Calculated properties

tetragonal Co₂FN in P4̄m2 by PET-MAD-S 1.6 (machine-learned potential) -> elastic stiffness c44 61.90 GPa, VRH Poisson's ratio 0.338
tetragonal Hf₂N₄TiV in P4mm by PET-OMat-S (machine-learned potential) -> elastic stiffness c44 95.51 GPa, VRH Poisson's ratio 0.270, longitudinal wave velocity of the polycrystalline aggregate 6.527 km s⁻¹, aggregate shear-wave velocity V_S 3.662 km s⁻¹, θ_D^el 551.1 K
tetragonal ordered Sn₀.₂Si₀.₈C in I4̄m2 by PET-OMAD-S (machine-learned potential) -> elastic stiffness c44 176.7 GPa, VRH Poisson's ratio 0.199, Vickers hardness (empirical model) 22.27 GPa, longitudinal wave velocity of the polycrystalline aggregate 9.590 km s⁻¹, aggregate shear-wave velocity V_S 5.879 km s⁻¹, θ_D^el 860.3 K
MnFePtNi5 in P4/mmm by MACE-MPA-0 (machine-learned potential) -> elastic stiffness c44 131.5 GPa, VRH Poisson's ratio 0.282, longitudinal wave velocity of the polycrystalline aggregate 5.635 km s⁻¹, aggregate shear-wave velocity V_S 3.106 km s⁻¹, θ_D^el 450.0 K
trigonal ordered Ta₀.₅Nb₀.₅C in P3m1 by PET-OMAD-S (machine-learned potential) -> elastic stiffness c44 186.7 GPa, VRH Poisson's ratio 0.285, longitudinal wave velocity of the polycrystalline aggregate 6.536 km s⁻¹, aggregate shear-wave velocity V_S 3.581 km s⁻¹, θ_D^el 534.7 K
rhombohedral Ca₃CdLi₃Pb in R3̄m by MACE-MPA-0 (machine-learned potential) -> elastic stiffness c44 7.84 GPa, VRH Poisson's ratio 0.311, longitudinal wave velocity of the polycrystalline aggregate 3.195 km s⁻¹, aggregate shear-wave velocity V_S 1.674 km s⁻¹, θ_D^el 183.5 K
hexagonal AsNa₃ in P6₃/mmc by DFT-PBEsol -> elastic stiffness c44 10.30 GPa, VRH Poisson's ratio 0.253, longitudinal wave velocity of the polycrystalline aggregate 4.172 km s⁻¹, aggregate shear-wave velocity V_S 2.400 km s⁻¹, θ_D^el 272.2 K
hexagonal AsCa₃Cu₃PSb in P6̄ by MACE-MPA-0 (machine-learned potential) -> elastic stiffness c44 40.12 GPa
2H-AsIn by PET-OMat-S+D3(BJ) (machine-learned potential) -> elastic stiffness c44 21.01 GPa, VRH Poisson's ratio 0.298, Vickers hardness (empirical model) 3.722 GPa, longitudinal wave velocity of the polycrystalline aggregate 3.943 km s⁻¹, aggregate shear-wave velocity V_S 2.116 km s⁻¹, θ_D^el 230.0 K [experiment: AsIn (F-43m): Poisson's ratio = 0.3, longitudinal speed of sound = 4.28 km/s, transverse speed of sound = 2.35 km/s; AsIn (sphalerite, F-43m): microindentation hardness = 330 kgf/mm²; AsIn (zinc blende, F-43m): Debye temperature = 247 K]
tetragonal ordered Ge₀.₂Si₀.₈C in I4̄m2, fixed PbSi₄C₅ cell by PET-MAD-S 1.6+D3(BJ) (machine-learned potential) -> elastic stiffness c44 191.5 GPa, VRH Poisson's ratio 0.106, longitudinal wave velocity of the polycrystalline aggregate 10.10 km s⁻¹, aggregate shear-wave velocity V_S 6.704 km s⁻¹, θ_D^el 963.4 K
cubic Ga₃Mg in Pm3̄m, fixed LuGa₃ cell by BLYP -> elastic stiffness c44 3.13 GPa, VRH Poisson's ratio 0.438, longitudinal wave velocity of the polycrystalline aggregate 3.034 km s⁻¹, aggregate shear-wave velocity V_S 1.006 km s⁻¹, θ_D^el 125.1 K
hexagonal BHf₆SiSn in P6̄ by PET-OMat-S (machine-learned potential) -> elastic stiffness c44 88.60 GPa
TaMnFe4 in P-6m2 by SevenNet-l3i5 (machine-learned potential) -> elastic stiffness c44 67.28 GPa
Hf2Zr2CN2 in R3m by SevenNet-l3i5 (machine-learned potential) -> elastic stiffness c44 70.38 GPa, VRH Poisson's ratio 0.313, longitudinal wave velocity of the polycrystalline aggregate 5.746 km s⁻¹, aggregate shear-wave velocity V_S 2.996 km s⁻¹, θ_D^el 413.2 K
L12 Pd₃Pt by DFT-PBEsol -> elastic stiffness c44 95.39 GPa, VRH Poisson's ratio 0.376, longitudinal wave velocity of the polycrystalline aggregate 4.721 km s⁻¹, aggregate shear-wave velocity V_S 2.107 km s⁻¹, θ_D^el 290.0 K
tetragonal IO₂SbTh₂ in P4mm, fixed Th₂AsO₂I cell by MACE-MPA-0 (machine-learned potential) -> elastic stiffness c44 81.98 GPa, VRH Poisson's ratio 0.277, longitudinal wave velocity of the polycrystalline aggregate 4.557 km s⁻¹, aggregate shear-wave velocity V_S 2.532 km s⁻¹, θ_D^el 303.9 K